r²SCAN+rVV10 run on Sc4BiS2 (space group Cmcm, no. 63) finished: modulus of elasticity in shear = 46 GPa, Young's modulus of elasticity = 118 GPa
GGA-PBEsol run on LaPd2Ga3 (space group P6/mmm, no. 191) finished: modulus of elasticity in shear = 52 GPa, Young's modulus of elasticity = 136 GPa
r²SCAN run on Na3AgO2 (space group Ibam) finished: modulus of elasticity in shear = 31 GPa, Young's modulus of elasticity = 80 GPa
GGA-PBEsol run on Co2NiGe2 (space group Pmma, no. 51) finished: modulus of elasticity in shear = 94 GPa, Young's modulus of elasticity = 245 GPa
r²SCAN+rVV10 run on GdZnAl (space group P63/mmc, no. 194) finished: modulus of elasticity in shear = 57 GPa, Young's modulus of elasticity = 137 GPa
r²SCAN+rVV10 run on SrEu2Zn (space group P4/mmm, no. 123) finished: modulus of elasticity in shear = 15 GPa, Young's modulus of elasticity = 36 GPa
r²SCAN run on Y3Rh2Au3 (space group P-62m, no. 189) finished: modulus of elasticity in shear = 37 GPa, Young's modulus of elasticity = 100 GPa
r²SCAN+U run on K2Fe2O(BO3)2 (space group P321) finished: modulus of elasticity in shear = 18 GPa, Young's modulus of elasticity = 49 GPa
r²SCAN run on Zr6Pd7Al16 (space group Fm-3m) finished: modulus of elasticity in shear = 91 GPa, Young's modulus of elasticity = 225 GPa
r²SCAN run on RbCdAuS2 (space group Pcca) finished: modulus of elasticity in shear = 9 GPa, Young's modulus of elasticity = 23 GPa
r²SCAN run on Ti6PtZn (space group Pm-3, no. 200) finished: modulus of elasticity in shear = 58 GPa, Young's modulus of elasticity = 154 GPa
r²SCAN+rVV10 run on LaRuGa3 (space group I4mm) finished: modulus of elasticity in shear = 31 GPa, Young's modulus of elasticity = 85 GPa